Calculated properties

When orthorhombic Na₂AgP (No. 63) is calculated with DSH, the calculated energy gap is 1.5 eV. We ran r2SCAN on beta-PbO2 (P42/mnm) (+0.5% biaxial strain in the (110) plane) and found that its strain energy is 0.834 meV per atom and its average in-plane normal stress (+ tensile, − compressive) is 1.875 GPa. When tetragonal MgP (No. 139) is calculated with HSE06, the calculated energy gap is 0.7 eV. When tetragonal Cd₂SiO₄ (No. 139) is calculated with AFQMC, the cohesive energy per atom is 4.382 eV per atom. When rhombohedral ordered Ga₀.₇₅Al₀.₂₅P (No. 160) is calculated with PET-OMAD-S+D3(BJ) (machine-learned potential) (remark: without LO-TO splitting), the ω_max(Γ) is 453 cm^-1. We ran PBEsol on tetragonal AgInAt₄ (No. 82) (+1.6% biaxial strain in the (001) plane) and found that its lowest q = 0 optical phonon frequency ν_opt (minus sign if imaginary) is 19.37 cm^-1. When orthorhombic PdSnSb₂ (No. 65) is calculated with optB88-vdW, the V/N is 25 Å3/atom. When cubic Ba₂TaSnO₆ (No. 225) is calculated with HSE06, the bulk modulus is 143 GPa. We ran PBEsol on tetragonal Ca₂AuPd (No. 123) and found that its N(E) within ~0.2 eV of E_F is 0.450 states/eV per atom, its ⟨v_F⟩ is 6.688 10⁵ m/s, its Hill shear modulus is 26.59 GPa, its VRH Young's modulus is 69.53 GPa, its elastic stiffness c11 is 97.13 GPa and its elastic stiffness c12 is 36.05 GPa. When CsRb2Ir3S6 (Cm) is calculated with r2SCAN, the calculated lowest direct band-gap energy E_dir is 1.666 eV. When hexagonal Ca₃PdAl₃Ge₂ (No. 189) is calculated with WC (remark: doubtful), the N(E) within ~0.2 eV of E_F is 0.406 states/eV per atom. We ran SevenNet-0 (machine-learned potential) on orthorhombic Nb₁₁Fe (No. 71) and found that its lowest q = 0 optical phonon frequency ν_opt (minus sign if imaginary) is 70.27 cm^-1. When monoclinic MgWS₄ (No. 13) (-4.5% biaxial strain in the (100) plane, other dimensions held) is calculated with PBE0, the calculated lowest direct band-gap energy E_dir is 1.207 eV. When monoclinic ordered Ta₀.₅Nb₀.₅WC (No. 6) is calculated with r2SCAN, the heat of formation is -0.4 eV per atom. When tetragonal BaIr₂P₂ (No. 139) is calculated with HSE06 (remark: doubtful: it includes the strain energy of another functional's geometry), the heat of formation is -1.0 eV per atom. We ran r2SCAN+D4 on tetragonal ordered Mg₀.₅Cd₀.₅Se (No. 115) (-0.75% biaxial strain in the (100) plane) and found that its calculated lowest direct band-gap energy E_dir is 1.923 eV. When orthorhombic Y₃Zr (No. 25) is calculated with optB88-vdW, the V/N is 29 Å3/atom. When trigonal InPbS₃ (No. 162) is calculated with SevenNet-l3i5 (machine-learned potential) (remark: doubtful: it includes the strain energy of another functional's geometry), the heat of formation is -0.2 eV per atom. We ran r2SCAN-L on rhombohedral Al₅N₂As₃ (No. 160) and found that its N(E) within ~0.2 eV of E_F is 0.068 states/eV per atom. When Ba3OTe2 (P-3m1) is calculated with PBEsol, the V/N is 34 Å3/atom. When orthorhombic TiSn₃O₈ (No. 21) is calculated with AM05, the excess enthalpy over a mechanical mixture of I41/amd TiO₂ and I41/amd SnO₂ is 21.54 meV per atom. When trigonal SrGe₂Te₃ (No. 164) is calculated with HSE06, the lowest q = 0 optical phonon frequency ν_opt (minus sign if imaginary) is -62.05 cm^-1. We ran r2SCAN+SOC on hexagonal MoVB₄ (No. 191) and found that its heat of formation is -0.5 eV per atom. We ran PBEsol on zinc-blende BeS (F-43m) (at 1.5 GPa) and found that its V/N is 14 Å3/atom.